Ru₂IrO₆ in P-3m1, #164
functional: MACE-MPA-0 (machine-learned potential)
lowest optical phonon at the zone centre (negative if imaginary): 122.7 cm⁻¹